Computed values

We ran GGA-PBEsol on O interstitial at the 1/2⟨111⟩ edge dislocation in cubic W (space group Im3̄m) (Burgers vector 1/2⟨111⟩, line along ⟨112⟩, glide plane (110), one defect per 7.7 Å of line) and found that its shortest interatomic distance to O in the bulk crystal is 1.94 Å and its Löwdin atomic charge on O (bulk) is -0.47 e.
We ran r2SCAN meta-GGA on oxygen on the arsenic sublattice at the Ga-core 30° Shockley partial dislocation in cubic As1 Ga1 (space group F4̄3m) (Burgers vector 1/6⟨112⟩, line along ⟨110⟩, glide plane (111), core structure: glide set, with its core atoms paired along the line, one defect per 16.0 Å of line) and found that its d_NN(O) at the dislocation core, q = +1 is 1.94 Å, its net atomic charge of O at the dislocation core from Löwdin population analysis, charge state +1 is -0.68 e, its core-centre distance of the minimum-energy site, charge +1 is 3.0 Å and its excess Voronoi volume, in the undecorated dislocation core, of the lowest-energy site for defect charge +1 is 0.1 %.